Ru5Ni [Pmn21], (100) surface, 4.1 Å film | r2SCAN+rVV10 (remark: doubtful: it includes the strain energy of another functional's geometry) | surface energy γ 3.5 J m-2
Sn₃S₂Se₄ [Cm] | PBE+rVV10L | hole effective mass (harmonic mean over directions) 0.462 m0
ordered WS₁.₅Te₀.₅ [R3m] | HSE06 | calculated largest gap near EF 0.955 eV | calculated energy separation between the highest filled and lowest empty states 0.955 eV
K2PtCl4 [P4/mmm], neutral K vacancy, 28-atom cell | PBEsol | calculated largest gap near EF 1.880 eV | calculated energy separation between the highest filled and lowest empty states 0.000 eV
ordered Sn₀.₂₅Ge₀.₇₅ [R3m], (11-20) slab, slab thickness 8.3 Å, H-passivated | LDA | CBM depth below vacuum 3.7 eV
Sb₂Se₃ [Pnma] | PBEsol+D3 | hole effective mass (harmonic mean over directions) 0.417 m0
Al₆P₂As₃Sb [Cm] | PBEsol | calculated electronic band gap 1.4 eV
In₃Al₂GaP₃As₃ [Cm], (010) slab, 12.3-Å-thick slab | PBE0@PBE | ionization potential 6.0 eV
IrRu [R-3m], substitutional Pt impurity at the Ru site (PtRu), 1 of 16 replaced | PBEsol | ΔE_sub 0.0 eV
Mg4TeSe3 [P-43m], Sb substituting for Se, 1 in 12 | PBEsol | ΔE_sub 3.2 eV
HfZrGeSiO₈ [Pm] | PBE (remark: doubtful: the cell and its end members may not have kept one structure) | excess enthalpy over a mechanical mixture of Pm Hf₂GeSiO₈ and Pm Zr₂GeSiO₈ 0.539 meV atom⁻¹
MgCd₂In₂SiO₈ [Cm] | SevenNet-0 (machine-learned potential) | V/N 13 Å³/atom
BiSb₃SeTe₅ [Cm], freestanding sheet, 1-layer slab | PBE+D3(BJ) | cleaving energy 0.4 J m-2
Pt₂Pd₂GeSi [Cm], substitutional Ni impurity at the Si site (NiSi) (next to 4 Pd and 4 Pt), 1 of 6 replaced | PBEsol | ΔE_sub 2.5 eV
Hf₂NbCN₂ [P3m1] | optB88-vdW | density of states N(E) averaged over approximately EF ± 0.4 eV 0.292 states/eV per atom
CuCrS₂ [R3m], (11-20) slab, 6.9-Å-thick slab | HSEsol | ionization potential 5.7 eV